Compound, Symmetry, System, Method, Result
Cu3Sn, "P6_3/mmc, No. 194", "Be dopant on a Sn site (Be_{Sn}), 1/6 substitution", PET-OMat-S (machine-learned potential), ΔE_sub 0.4 eV
Zr3RhGa5, "P31m, No. 157", "neutral vacant Ga site (Va_{Ga}) (9-fold site), periodic cell with 27 atoms", GGA-PBEsol, density of states within about 0.4 eV of the Fermi energy 0.406 states/eV per atom